Calculated properties

- InCuNi$_2$ [I4/mmm]: r2SCAN ΔE$_f$ -0.07 eV per atom
- Cu3(PO4)2 [P-1]: r2SCAN ΔE$_f$ -1.67 eV per atom [expt.: formation enthalpy = -2231.4 kJ/mol (298 K)]